Computed values

We ran r2SCAN+rVV10 on the band of the bend of OH bonded to Al and In (the lower in wavenumber of 2 such; one mode per cell) at the reacting site after the step O-AlCl2* + H2O → O-AlCl(OH)* + HCl (earlier: AlCl3 monomer binds at O-H and loses Cl as HCl) on amorphous InGaZnO4 with 6.9 OH per nm² (1.2 nm² cell) (remark: such values missed their lab check in r2SCAN+rVV10; one small patch, and a learned potential made the glass; noisy force constants; the product may have lower forms) and found that its harmonic frequency is 767 1/cm.
When a complex of a substitutional gallium impurity at the silicon site and a substitutional fluorine impurity at the carbon site (Ga_{Si}–F_{C}) in 4H-carborundum (4H polytype, charge 0, on the Si site with 4 C at 1.89 to 1.90 Å and the C site with 4 Si at 1.89 Å, atom: C with 3 Si at 1.85 to 1.87 Å and 1 Ga at 1.95 Å, 2.0 Å from the defect) is calculated with r2SCAN, the C Bader charge q (ground state) is -2.50 e and the shift in the QTAIM atomic charge of C from its value in the defect-free crystal is 0.27 e.
We ran harmonic transition-state theory on r2SCAN+rVV10//rev-vdW-DF2 on the reaction AlFI2* → AlI2* + F* on Al-terminated Ni2Al3(10-11) (remark: the same calculation in rev-vdW-DF2 missed its lab check on barriers) and found that its decadic logarithm of the forward rate coefficient in s⁻¹ at 200 °C is 6.3, its decadic logarithm of the forward rate coefficient in s⁻¹ at 300 °C is 7.4, its decadic logarithm of the forward rate coefficient in s⁻¹ at 400 °C is 8.2, its log₁₀(k_−1/s⁻¹), reverse step, per site with θ = 1 for each reacting adsorbate, T = 300 °C is 9.9 and its log₁₀ of the surface reaction probability per collision from the gas phase at 300 °C is 0.0.
We ran r2SCAN on r2SCAN+rVV10 geometries on reacted Hf(MeCp)2Me(OMe) (split into C13H17HfO (on O) and CH3 (on Ru)) on (2×2)-O_hcp/Ru(0001) at θ_O = 0.25 (surface concentration Γ = 0.57 nm⁻²) (remark: other products may be lower) and found that its work function after adsorption is 4.03 eV.
When an O atom (bonded to 2 Ga and 1 Zn at 1.84 to 2.02 Å) in amorphous gallium zinc oxide with an atomic Ga:Zn ratio of 5:1 (melt-quench model no. 8, without defects) is calculated with LAK on r2SCAN geometries (remark: such values missed their lab check; a learned potential made the glass), the ¹⁷O QCC (C_Q) is 4.61 MHz.
When a substitutional gallium impurity at the nitrogen site (Ga_{N}) in tungsten mononitride [Pm-3m, cubic] is calculated with PBEsol on r2SCAN geometries (remark: not checked against measurements), the dissolution energy of Ga with bulk Ga and N2 as reference states is 3.59 eV.
When interstitial oxygen near the interface between amorphous Al2O3 and the underlying amorphous InGaZn4O7 (4.4 Å into the amorphous Al2O3 from interface 1, bonded to 3 Al at charge +2, bonded to 4 Al at charge -2, Fermi level at the VBM of amorphous InGaZn4O7, against O2 molecules) is calculated with r2SCAN (remark: one site in one model; the defect moves or rebonds away from this site; not checked against measurements), the E_f (q = 0) is 0.75 eV.
When the (100) surface of TaP [I41md] (NbAs-type structure, 16.6 Å slab, relaxed in the 1×1 cell, a cut that shares one atomic plane's atoms between the two sides, with Ta and P outermost on both sides, on one of the slab's two faces, for the Ta atom 0.68 Å below the outermost atom) is calculated with r2SCAN (remark: r2SCAN probably overstates the clean faces' magnetism; the clean faces are a reconstruction, which may need heat to form), the vertical shift from the bulk lattice site (positive towards the vacuum) is -0.76 Å, the magnitude of the lateral shift from the unrelaxed bulk position is 2.04 Å, the net Bader charge is 0.84 e and the closest Ta-P contact is 2.4 Å.
We ran PBEsol on a single Au adatom at an A step (with a square microfacet) of Re(0001) and found that its adatom energy at the step bottom relative to the terrace is -0.755 eV.
We ran HSE06 (partly with r2SCAN force constants) + T-matrix and Boltzmann transport on Fe on Al's site in zinc-blende AlP [F-43m] (neutral, 5 unpaired electrons) (remark: the same calculation in r2SCAN missed its lab check; leaves out scattering by the defect's spin or reorientation) and found that its 300 K lattice thermal conductivity at a defect density of 1E17 cm-3 is 105 W/mK, its lattice thermal conductivity (LTC) with 1 × 10^18 defects/cm^3 at T = 300 K is 104 W/mK, its κ_lat(300 K) at a defect concentration of 1×10¹⁹ cm⁻³ is 96.4 W/mK, its lattice thermal conductivity at 300 K for a defect concentration of 1 × 10²⁰ cm⁻³ is 63.7 W/mK and its k_L (300 K, defect conc. 1e21 cm⁻³) is 26.5 W/mK.
When the aqueous species Zr(C2O4)(OH)(H2O)4⁺ (pentagonal bipyramidal, singlet, ligand bound by 2 carboxyl O; ligand, in any protonation state: oxalate) is calculated with ωB97M-V/SMD//B3LYP-D4 with no outer waters, the Zr–ligand Wiberg bond order (carboxyl O donor) is 0.52, the zirconium–hydroxo Wiberg bond order (WBO) is 1.11, the smallest WBI between Zr and a coordinated water molecule is 0.33 and the Zr–H₂O Wiberg bond order (highest value) is 0.37.
We ran PBEsol on the band of the Hf-Cl stretch of Cl bonded to Hf (mixed with the Hf-O stretch of OH bonded to Hf and Sn; one mode per cell) at the reacting site after the step Sn-O-H* + HfCl4 → Sn-O-HfCl3* + HCl (earlier: SnCl4 binds at O-H and loses Cl as HCl, then H2O replaces the grafted group's Cl with OH, releasing HCl (three times)) on (101) surface of α-cristobalite SiO2 with 4.9 Q³ silanols/nm² (simulation cell of 1.6 nm²) (remark: not checked against measurements; the product may have lower forms; less sure, as it couples to atoms that were held) and found that its I_IR per cell (E ⊥ surface) is 33 km/mol.
When a layer of atomic O on the TiN(100) surface (θ_O = 9.8 atoms/nm²) is calculated with rev-vdW-DF2 (remark: this method missed its lab check on pure metals; metastable, as a structure with a displaced host atom lies over 1 eV lower), the integral adsorption energy per O atom relative to gaseous H2O − H2, negative if exothermic is 0.57 eV.
When a complex of a substitutional nitrogen impurity at the oxygen site and a substitutional hafnium impurity at the germanium site (N_{O}–Hf_{Ge}) in α-quartz germanium(IV) oxide [P3121, trigonal] (lowest-energy configuration for each charge state) is calculated with HSE06 (remark: not checked against measurements), the relaxation volume ΔV_rel of the +1 charge state, Fermi energy at the valence band edge is 12.2 Å^3 and the relaxation volume at charge +1, Fermi level at the bottom of the conduction band is 21.1 Å^3.
We ran HSE06 on r2SCAN+rVV10 geometries on silicon and cerium co-doped ZrO2, monoclinic P21/c polymorph, 6.25% and 6.25% of cation sites respectively (zero external stress, random alloy modelled by one Zr28Si2Ce2O64 SQS) (remark: not checked against measurements; the monoclinic phase is strongly distorted) and found that its calculated VBM–CBM gap (counting any defect levels) is 3.99 eV.
We ran RPBE on r2SCAN geometries on the recoil ejection of F from the surface of clean W(110) + 4.7 F/nm² (fluorine at a depth of 0.12 Å from the slab's highest atom, attached through 3 F–W bonds, recoiling perpendicularly outward, 0 K, 0.85 nm² cell) (remark: the same calculation in r2SCAN missed its lab check on differences between elements' cohesive energies) and found that its unrelaxed removal energy of neutral F (all atoms fixed) is 4.70 eV.